DFT results

r²SCAN predicts that Ti10Ge7 (P-31m, trigonal) has a bulk modulus B of 139 GPa.
r2SCAN+rVV10 gives C10H10F6N2PPd (P-1, triclinic) a nitrogen 2p occupation number per atom of 3.6, a centre of gravity of the occupied N 2p states with respect to the top of the valence band of -5.61 eV, a hydrogen 1s occupation number per atom of 0.6, a centre of gravity of the occupied H 1s states with respect to the top of the valence band of -6.61 eV, a palladium 4d occupation number per atom of 8.9 and a centre of gravity of the occupied Pd 4d states with respect to the top of the valence band of -1.92 eV.